First-principles data

trigonal SrCd2P2 (space group P-3m1, #164) | LDA | lowest optical phonon at the zone centre (negative if imaginary): 77.14 cm⁻¹
BN, 2D sheet, in-plane ε_xx = ε_yy = +2.4% | r²SCAN | lowest optical phonon at the zone centre (negative if imaginary): 832.4 cm⁻¹
cubic NaCu2 (space group Fd-3m, #227) | PET-OMat-S (machine-learned potential) | lowest optical phonon at the zone centre (negative if imaginary): 118.5 cm⁻¹
B2 ScRu (space group Pm-3m, #221), +3% equibiaxial strain in (111) | r²SCAN | lowest optical phonon at the zone centre (negative if imaginary): 196.4 cm⁻¹